{"formula": "Ru(0001)-p(2×2)-O (θ = 1/4, hcp sites)", "case": "surface Ru atom (bonded to 9 Ru, and to Ge of the adsorbate; 1.2 Å below the adsorbate-free surface's top heavy atom) beside reacted GeCl4 (split into Cl2Ge (on O and Ru) and 2 × Cl (on Ru)), adsorbate coverage of 0.99 per nm²", "xc": "r2SCAN on r2SCAN+rVV10 geometries", "remark": "other products may be lower", "Bader charge of Ru (ground state) [e]": -0.10, "Bader charge of Ru (with the core hole, counting its charge) [e]": -0.41}